First-principles data

DFT (LDA) gives Cs2Rb2HgSb2 in #166 a calculated smallest direct gap of 1.030 eV.
optB86b-vdW predicts that Fe4Ir2GaSi in #115 has a magnetic moment of 1.19 μB/atom.